According to rVV10, HfSn2S6 (R-3) (at 2 GPa) has an average volume per atom of 22.4 Å3/atom.

At the PET-OMat-S (machine-learned potential) level, orthorhombic AlBP2 (Pmc2_1, No. 26) shows a mean phonon thermal conductivity κ_ph at a temperature of 300 K of 71.53 W/(m K) and a lattice thermal conductivity (κ_xx + κ_yy + κ_zz)/3 at 300 K with one isotope per element of 72.36 W/(m K).

According to AM05, HfGe (P63/mmc) (started as wurtzite) has an average volume per atom of 23.9 Å3/atom.

At the evGW@r2SCAN level, tetragonal GeLi2PbS4 (I-42m, No. 121) (remark: doubtful: the result may have an error that comes from the set-up or the analysis) shows a calculated band gap of 3.12 eV. Measurements on it find a band gap of 2.41 eV (tetragonal).

According to PBEsol, trigonal InNiPdSn2 (P3m1, No. 156) (at the lattice parameters of PdAuNiSn2) has a softest optical mode frequency at q = 0 (negative if unstable) of 80.19 1/cm.

At the PET-OMAD-S (machine-learned potential) level, CaMg7 (P-6m2) shows a G_H of 14.14 GPa, an isotropic Young's modulus in the Voigt–Reuss–Hill (VRH) scheme of 36.87 GPa, a maximum zone-centre phonon frequency ω_max of the modelled cell of 241.8 1/cm, a mixing enthalpy (reference states: Mg and Ca, both in space group P63/mmc) of 4.308 meV atom⁻¹, a VRH Poisson's ratio of 0.304 and a polycrystalline P-wave velocity of 5.300 km s⁻¹.

At the HSE06 level, monoclinic Al3V2 (C2/m, No. 12) shows a softest optical mode frequency at q = 0 (negative if unstable) of 192.2 1/cm.

According to Stillinger-Weber (force field), monoclinic S2SeTe2Zn5 (Cm, No. 8) ((001) plane strained biaxially by +2%, remaining dimensions unchanged) has a strain energy of 11.22 meV atom⁻¹ and an average in-plane normal stress (+ tensile, − compressive) of 3.588 GPa.

According to Hartree-Fock, BaAg2Se2 (I41/amd) (remark: without LO-TO splitting) has a highest Γ-point phonon frequency of 211 1/cm.

According to HSE06, rhombohedral AuC4K3N4 (R3c, No. 161) (remark: doubtful: the cell isn't fully relaxed) has a calculated band gap of 5.76 eV.

According to r2SCAN+D4, ZnSe2C2O6F6 (R-3) (remark: doubtful: it includes the strain energy of another functional's geometry) has a formation enthalpy of -1.21 eV atom⁻¹.

At the HSE06 level, tetragonal LiORb (P4/nmm, No. 129) shows a calculated band gap of 1.85 eV.

According to SevenNet-0 (machine-learned potential), ScSbSe (I4/mmm) has a formation enthalpy of -1.03 eV atom⁻¹.

According to DD-RSH-CAM+SOC, tetragonal CdMoO8SrW (I-4, No. 82) has a calculated band gap of 5.92 eV.

At the PBEsol level, chalcopyrite-type zinc tin diphosphide (-0.8% axial strain in the [001] direction) shows a softest optical mode frequency at q = 0 (negative if unstable) of 79.26 1/cm.

According to r²SCAN, monoclinic Mg4PbSe2Te3 (C2/m, No. 12) has a length of lattice vector a of 13.90 angstrom, a b-axis lattice constant of 4.166 angstrom, a lattice parameter c of 10.26 angstrom, a mass density of 5.464 g/cm³, an average nearest-neighbor distance ⟨d_NN⟩ of 2.852 angstrom and an angle between the a and c axes of the conventional cell of 120.2 °.

At the PBEsol level, hexagonal C2Lu4SSe (P-6m2, No. 187) (at the lattice parameters of Sc4C2SSe) (remark: doubtful: the average over energy may be far from the value at the Fermi level itself, and can even change the other way) shows a near-Fermi-level density of states (DOS, window half-width ≈ 0.2 eV) of 0.121 states/eV per atom.

At the r²SCAN level, Pb8S3Se4Te (R3m) (remark: doubtful) shows a conduction-band effective mass of 0.17 m₀.

According to rMGGAC, monoclinic Al2GaTe3 (C2/m, No. 12) has an orientationally averaged effective hole mass (harmonic average) of 0.546 m₀.

At the LDA level, monoclinic PSb3Sn2Zn2 (C2, No. 5) shows a maximum zone-centre phonon frequency ω_max of the modelled cell of 331.1 1/cm and a formation energy referenced to the I-42d phases of ZnSnP2 and ZnSnSb2 of 19.35 meV atom⁻¹.

According to PBEsol, tetragonal CuGe2Ta (P4/mmm, No. 123) has an average volume per atom of 15.0 Å3/atom.

At the MACE-MPA-0 (machine-learned potential) level, cubic Ba2LiO6Ru (Fm-3m, No. 225) shows a G_H of 39.31 GPa, an isotropic Young's modulus in the Voigt–Reuss–Hill (VRH) scheme of 102.3 GPa, a C11 of 118.0 GPa, a C12 of 70.11 GPa, a C44 of 54.80 GPa and a VRH Poisson's ratio of 0.302.

According to r2SCAN+D3(BJ)+SOC, tetragonal AgCu2Y3 (P4/mmm, No. 123) (at the lattice parameters of Y3Au2Ag) has a near-Fermi-level density of states (DOS, window half-width ≈ 0.2 eV) of 0.577 states/eV per atom.

According to MGGAC, tetragonal zinc carbodiimide (ZnCN2) (I-42d, No. 122) has a calculated direct band gap of 4.474 eV.